DFT results

PBEsol gives KMgNiO6I (space group P312) (+2.4% biaxial strain in the (0001) plane) a highest spin magnetic moment among all atomic sites of 1.521 μB, a total energy per atom referenced to zero strain of 12.36 meV atom⁻¹ and a half-trace of the in-plane stress tensor (compression negative) of 5.542 GPa. PBE+U predicts that BaFe2C2O7 (space group Cmcm, No. 63) has a highest spin magnetic moment among all atomic sites of 3.670 μB.